First-principles data

Crystal, Symmetry, Functional, ε_inf, Vibrational part of the static dielectric constant, Refractive index (RI), Linear birefringence, Reflectivity below the band gap, Electronic polarizability [Å³ per formula unit]
ZnMg3Se4, P-43m, r2SCAN and r2SCAN+rVV10, 4.70, 2.58, 2.17, 0.000, 0.136, 26.5